First-principles data

## wurtzite Al0.75Sc0.25N with Mg on 4.17% of the cation sites and Zr on 4.17% of the cation sites, stress-free, one quasi-random Al32Sc12Zr2Mg2N48 cell
r2SCAN+rVV10 results
static permittivity perpendicular to c (at fixed strain): 9.42
static permittivity along c (at fixed strain): 12.85

## (Sr, Ti)-codoped w-GaN with Sr on 8.33% and Ti on 8.33% of cation sites, no applied stress, one SQS realization with cell contents Ga$_{40}$Sr$_4$Ti$_4$N$_{48}$
r²SCAN results
remark: not checked against measurements
static permittivity perpendicular to c (at fixed strain): 11.18
static permittivity along c (at fixed strain): 13.36

## (Zn, Hf)-codoped w-AlN with Zn on 8.33% and Hf on 8.33% of cation sites, no applied stress, one SQS realization with cell contents Al$_{40}$Zn$_4$Hf$_4$N$_{48}$
DFT-LDA results
static permittivity perpendicular to c (at fixed strain): 8.88
static permittivity along c (at fixed strain): 11.85

## wurtzite Al0.83Sc0.17N with In on 4.17% of the cation sites, stress-free, one quasi-random Al38Sc8In2N48 cell
DFT-LDA results
static permittivity perpendicular to c (at fixed strain): 9.12
static permittivity along c (at fixed strain): 11.35

## yttrium-doped wurtzite Al$_{0.67}$Sc$_{0.33}$N (8.33% of cation sites), (0001) film, in-plane biaxial strain -3%, a single quasi-random Al$_{28}$Sc$_{16}$Y$_4$N$_{48}$ configuration
r²SCAN results
remark: not checked against measurements
static permittivity perpendicular to c (at fixed strain): 9.98
static permittivity along c (at fixed strain): 12.38

## gadolinium-doped wurtzite Ga$_{0.75}$Sc$_{0.25}$N (12.5% of cation sites), no applied stress, one SQS realization with cell contents Ga$_{30}$Sc$_{12}$Gd$_6$N$_{48}$
DFT-LDA results
remark: not checked against measurements
static permittivity perpendicular to c (at fixed strain): 11.61
static permittivity along c (at fixed strain): 15.66

## (Ca, Zr)-codoped w-AlN with Ca on 16.7% and Zr on 16.7% of cation sites, (0001) film, in-plane biaxial strain -3%, a single quasi-random Al$_{32}$Ca$_8$Zr$_8$N$_{48}$ configuration
r2SCAN+rVV10 results
remark: not checked against measurements
static permittivity perpendicular to c (at fixed strain): 10.26
static permittivity along c (at fixed strain): 11.97

## wurtzite Al$_{0.67}$Sc$_{0.33}$N carrying Mg on the cation sublattice at 8.33% site occupancy and O on the anion sublattice at 8.33% site occupancy, no applied stress, one SQS realization with cell contents Al$_{28}$Sc$_{16}$Mg$_4$N$_{44}$O$_4$
r²SCAN results
static permittivity perpendicular to c (at fixed strain): 9.32
static permittivity along c (at fixed strain): 14.18